Calculated properties

[r2SCAN] rhombohedral rubidium azide (R-3m): m_e* = 0.94 m_e
[LDA] Mg3ZnS3Te (Pm): m_e* = 0.21 m_e
[r²SCAN+D3(BJ)-ATM] hexagonal YCO3F (P-62m): m_e* = 1.70 m_e
[r2SCAN] Sc2InY3N6 (P-3m1): m_e* = 0.37 m_e
[r2SCAN] rhombohedral Li2PbGeCl6 (R3): m_e* = 1.25 m_e
[LDA+U] ZnBi2SnO6 (R3): m_e* = 0.92 m_e
[r2SCAN] monoclinic ordered BaAl0.5In1.5Se2Te2 (Pm): m_e* = 0.42 m_e
[SCAN+rVV10] KLi2SeCl (I4mm): m_e* = 0.44 m_e
[PBEsol+D3] monoclinic Cs3Bi3Te2SSe3 (Cm): m_e* = 0.17 m_e
[r2SCAN] Sc4YAlN6 (Amm2): m_e* = 0.26 m_e
[r2SCAN] monoclinic Rb2LaBiTe4 (P2/m) (remark: doubtful): m_e* = 0.29 m_e
[LDA] monoclinic In3Ga3SSe5 (Cm): m_e* = 0.10 m_e
[mBEEF] MgLa2HfO6 (R3): m_e* = 4.09 m_e
[PBEsol] monoclinic CaMg3H4P4 (P2): m_e* = 0.47 m_e
[SCAN] orthorhombic MgZn2SSe2 (Cmc21): m_e* = 0.18 m_e
[HSE06] BeZn4S3Se2 (R3m): m_e* = 0.20 m_e